Simulation summary

Task: estimate the r2SCAN+D3(BJ) result for triclinic C₃S₈ (P-1) (at 3 GPa).
Answer: longest center-to-vertex distance in the S coordination polyhedron 2.066 Å and volume strain ε_V -13.30 %

Q: What does r2SCAN meta-GGA give for K2MnS2 (Ibam)?
A: The longest center-to-vertex distance in the S coordination polyhedron is 2.440 Å.

Task: estimate the r2SCAN meta-GGA result for orthorhombic In₃S₄ (Cmmm) (-2% uniaxial strain along [010]).
Answer: longest center-to-vertex distance in the S coordination polyhedron 2.749 Å and average strain perpendicular to the loading direction 0.571 %

Q: What does HSE06 hybrid DFT give for CaMgHg2Zn3S7 (Cm) (at 2 GPa)?
A: The longest center-to-vertex distance in the S coordination polyhedron is 2.673 Å and the volume strain ε_V is -3.073 %.